Computed values

[DFT-PBEsol] TiSi2 (Fddd, no. 70), randomly placed Al atoms on Si sites, c = 11.9/100 per lattice site, or 18% relative to Si sites only: shortest distance from Al to the nearest Al = 2.61 Å, shortest distance from Al to the nearest Ti = 2.55 Å, shortest distance from Al to the nearest Si = 2.52 Å, shortest distance from Ti to the nearest Ti = 3.01 Å, shortest distance from Ti to the nearest Si = 2.48 Å, shortest distance from Si to the nearest Si = 2.48 Å
[r2SCAN with semicore states] amorphous Ga-Zn oxide (Ga:Zn = 1:1), O atom (bonded to 2 Ga and 1 Zn at 1.82 to 1.95 Å) (the lower in coupling of 2 such), defect-free, quenched sample 6 (remark: such values missed their lab check; a learned potential made the glass): quadrupole coupling C_Q of ¹⁷O = 5.64 MHz
[rev-vdW-DF2] clean RuO2(110), ordered monolayer of the phosphonic acid C6H7O3P (R-PO(OH)2 → RPO3H* + H*, R = phenyl, H* on a surface anion), surface density 2.55 molecules per nm², 1 in each cell (remark: this kind of calculation missed its lab check; r2SCAN+rVV10's magnetism here may be an artefact; without spin, though the layer may be magnetic): monolayer thickness (from the uncoated surface's top atom to the molecules', not counting H) = 5.3 Å
[optB86b-vdW] a parallel bilayer of H-WTe2 on GaS in AbbA AbA stacking, sites lettered from the bottom, anions in capitals, strained to a common lattice (remark: not checked against measurements; sensitive to the choice of valence shells): energy relative to AbbA BcB stacking = 62.27 meV per unit cell, interlayer spacing between the facing atomic planes = 3.947 Å
[r2SCAN on HSE06 geometries] α-Al2O3, Zn at the Al position neighboring C at the Al position (ZnAl–CAl), charge +2, spin 1, about C1 symmetry, nucleus: O with 3 Al at 1.86 to 2.06 Å, 2.73 Å from the atom with the most spin (remark: in a test radical the isotropic part was over 25% off the all-electron value): isotropic ¹⁷O hyperfine coupling a = -43.1 MHz, axial ¹⁷O hyperfine coupling b (A∥ = a + 2b) = -53.1 MHz
[r2SCAN-D4//ωB97X-D3(BJ)] gas-phase abstraction Ta((CH3)3CN)(N(CH3)2)3 + CH3 → Ta(CH3C(CH2)(CH3)N)(N(CH3)2)3 + CH4 (remark: the same calculation in ωB97M-V missed its lab check on activation energies): activation enthalpy at 298 K (from separated reactants, doublet path) = 39.3 kJ/mol
[DFT (r2SCAN)] amorphous oxide of In and Ga in the atomic ratio 3:1, In atom (bonded to 5 O; 3.87 Å from the defect) at interstitial H (charge -1; as H on metal; nearest metals Ga at 1.7 Å, In at 2.0 Å, Ga at 2.6 Å, In at 3.6 Å and Ga at 3.7 Å) (remark: not checked against measurements; a learned potential made the glass; usually not the lowest form at this charge; without the cell's charged background, about 0.2 eV higher per unit of positive charge; with the core hole its sign may differ): initial-state In 1s binding-energy shift (relative to its element's mean in the defect-free film) = -0.02 eV, initial-state In 1s binding-energy shift (relative to the same atom without the defect) = -0.05 eV
[DFT (r2SCAN)] 4H-SiC (P63mc), S on C's site, 4H polytype, charge +2, C3v symmetry: mean distance from S to 4 Si neighbours (for the defect's S) = 2.180 Å, net spin moment = 0 μB
[rev-vdW-DF2] the reaction Ni(EtCp)* → Ni* + (EtCp)* on Al-terminated Ni2Al3(10-11) (remark: the surface itself rearranges; DFT didn't follow the whole path): Ni-C distance in the transition state (breaking bond) = 2.72 Å, magnitude of the transition state's imaginary frequency (rigid slab) = 74 cm-1, net Bader charge on the adsorbate in the transition state = -3.13 e, zero-point correction to the forward barrier = -0.10 eV
[RPBE//r2SCAN+rVV10] pristine CaO(100) surface, reaction CaCl2(TMEDA)* + 2 H* (on O) → Ca vacancy holding 2 H + CaCl2(TMEDA)(g) (TMEDA = tetramethylethylenediamine) at a top Ca atom (originally bonded to 5 O), periodic surface cell, 1.37 nm² in area (remark: not checked against measurements; a state may be metastable): desorption energy of the etch product = 1.17 eV
[hybrid DFT (HSE06)] an O vacancy near the interface of Al2O3/SiO2 on Si(001), 0.9 Å into the amorphous SiO2 from interface 4, the lower (001) face of Si against SiO2, at a site bonded to 2 Si (remark: one site in one model): net spin moment (charge state 0) = 0.00 μB, shortest distance across the vacancy, Si-Si (charge state 0) = 2.46 Å
[DFT (r2SCAN)] W occupying Al sites at the (211) twin boundary of θ-CuAl2, 1 solute atom per 0.74 nm² (remark: not checked against measurements): Rice-Wang change in the work of separation per solute atom (negative if embrittling) (solute left where the cleavage finds it) = 1.81 eV, change in the work of separation per area (solute left where the cleavage finds it) = 0.39 J/m², free-surface segregation energy from a substitutional site in bulk CuAl2 (negative if bound) (solute left where the cleavage finds it) = 0.99 eV
[DD-r2SCAN] B4 ZnO, Bi at the Zn position (BiZn), N↑ − N↓ equivalent to 1 μB at q = +2 and 0 μB at q = +1 (remark: such values missed their lab check): vertical emission energy if radiative (electron capture at charge +2) = 1.78 eV, vertical photoionization energy (electron release from charge +1) = 3.25 eV, vertical emission energy if radiative (hole capture at charge +1) = 0.10 eV, vertical photoionization energy (hole release from charge +2) = 1.57 eV
[r2SCAN on r2SCAN+rVV10 geometries] a free-standing (001) film of 6 cation layers cut from monoclinic (P21/c) ZrO2, 2×1 cell, bare, doped with 1 Ta for Zr and 1 N for O per 54 Å² cell, dopants in the second cation layer (remark: not checked against measurements): solution energy (taking up monoclinic TaON and giving off monoclinic ZrO2) = 0.306 eV per Ta, change on doping in the vacuum-level step (face near the dopants minus far face) = 0.27 eV
[RPBE on rescaled PBEsol geometries] Pt (Fm-3m, no. 225), free-standing 0.68 nm thick (111) film, slab of 3 atomic layers, ordered O adlayer (7.5 atoms/nm²) on the top surface, 300 K, transport along [1-21] (remark: not checked against measurements): ballistic conductance per width (Fermi level shifted by -0.2 eV) = 10.4 G₀/nm, ballistic conductance per width (Fermi level shifted by -0.1 eV) = 8.60 G₀/nm, ballistic conductance per width (Fermi level shifted by +0.1 eV) = 9.54 G₀/nm, ballistic conductance per width (Fermi level shifted by +0.2 eV) = 9.08 G₀/nm
[DFT (r2SCAN)] amorphous oxide of Ga and Zn in the atomic ratio 2:1, O atom (neighbours Ga at 1.83 Å (which has 4 O), Ga at 1.83 Å (3 O), Zn at 1.97 Å (4 O); 2.88 Å from the defect) at an O vacancy (charge +1; the missing O was bonded to 2 Ga and 1 Zn; nearest metals Ga at 1.9 Å, Zn at 2.5 Å, Zn at 2.9 Å, Ga at 3.2 Å and Ga at 3.5 Å) (remark: not checked against measurements; a learned potential made the glass; this form is never the stable one in HSE06): isotropic ¹⁷O hyperfine coupling = -76.0 MHz, principal ¹⁷O hyperfine value (smallest in size) = -62.0 MHz, principal ¹⁷O hyperfine value (middle in size) = -62.0 MHz, principal ¹⁷O hyperfine value (largest in size) = -104 MHz
[HSE06 on r2SCAN geometries] InGaZnO4 in the amorphous state, O atom (bonded to 1 In, 1 Ga and 2 Zn; 3.83 Å from the defect) at interstitial H (charge -1; as a hydroxyl; nearest metals Ga at 2.6 Å, Ga at 2.7 Å, In at 2.9 Å, Ga at 3.0 Å and Ga at 3.4 Å) (remark: such values missed their lab check; a learned potential made the glass; metals trap two of the electrons, and in HSE06 such forms are almost never as stable as charge +1; includes a lasting rearrangement of the glass): quadrupole coupling C_Q of ¹⁷O = 3.93 MHz
[hybrid DFT (HSE06)] interstitial H near the polar-face SiO2/4H-SiC interfaces, model 3, d = 2.0 Å into a-SiO2, interface 2 (4H-SiC C face, (000-1)), 1C bonded at charge +1, 1C bonded at charge -1 (remark: one site in one model; its rebonding leaves an atom further out short of a bond; the H stays a proton, with its electrons on the stack's own atoms; this method missed its lab check): isotropic C-13 hyperfine coupling of the atom with the most spin (charge state 0) = 101.5 MHz
[r2SCAN-D4//ωB97X-D3(BJ)] gas-phase dissociation TeMe(OtBu) → TeMe + OtBu (remark: not checked against measurements): bond dissociation energy at 0 K = 2.03 eV
[LAK on r2SCAN geometries] amorphous oxide of In and Zn in the atomic ratio 1:1, Zn atom (bonded to 4 O; 2.85 Å from the defect) at interstitial H (charge +1; as a hydroxyl; nearest metals Zn at 2.3 Å, Zn at 2.3 Å, Zn at 2.6 Å, Zn at 2.9 Å and In at 3.0 Å) (remark: such values missed their lab check; a learned potential made the glass; the sign means little, as η is near 1): quadrupole coupling C_Q of ⁶⁷Zn = 21.5 MHz
[r2SCAN+rVV10] OH-covered monoclinic HfO2(-111) (2.3 terminal OH nm⁻², 2.3 bridging OH nm⁻²), gain peak (mostly the antisymmetric C-H stretch of CH3 bonded to C; the higher in wavenumber of 2 such) in the infrared difference spectrum (after less before, reacting groups only, field normal to the surface, 20 cm-1 line width) of the step O-H* + AlEt3 → O-AlEt2* + C2H6, computational cell 1.3 nm² in area (remark: such values missed their lab check in r2SCAN+rVV10; the product may have lower forms): harmonic wavenumber = 3073 cm-1
[optB88-vdW//rev-vdW-DF2] SiH2Cl2 adsorbed on I-precovered (6.5 nm⁻²) Si-terminated TaSi2(10-12), slab area 1.53 × 10⁻¹⁴ cm² per cell (remark: the same calculation in rev-vdW-DF2 missed its lab check on clean surfaces; the surface itself rearranges; an adsorbed state may be short-lived; it may split as it lands; the search may have missed a lower arrangement of the layer; it binds differently on the clean surface): change in adsorption energy from the clean surface (positive if weaker) = 0.32 eV
[DFT-PBEsol] tetragonal (P42/nmc) HfO2 with Y on 6.25% of the cation sites and compensating vacancies on 1.56% of the O sites, clamped to the polar phase's (111) plane at +3% biaxial strain, in its own lowest orientation, one quasi-random Hf30Y2O63 cell (remark: the same calculation in r2SCAN+rVV10 missed its lab check; the tetragonal cell is distorted, and is tetragonal only on average): energy relative to the polar Pca21 film = -8.8 meV per formula unit
[PBEsol ΔSCF on HSE06 geometries] amorphous Al2O3/amorphous InGaZnO4 heterostructure, In atom (bonded to 4 O at 2.07 to 2.25 Å; 2.3 Å from the defect's centre; 5.9 Å into the amorphous InGaZnO4 from the other interface) at an O vacancy (charge +2; 6.4 Å into the amorphous InGaZnO4 from the interface) in a stack (remark: atoms' shifts narrowly missed their lab check; one small model of the interface; includes a wider rearrangement of the stack; atoms move off their sites; the defect has rebonded away from its first site): core-level In 3d binding-energy shift (relative to the mean line inside the amorphous InGaZnO4 without the defect) = 0.74 eV, initial-state part of the In 3d shift (relative to the mean line inside the amorphous InGaZnO4 without the defect) = 0.84 eV, final-state (screening) part of the In 3d shift (relative to the mean line inside the amorphous InGaZnO4 without the defect) = -0.10 eV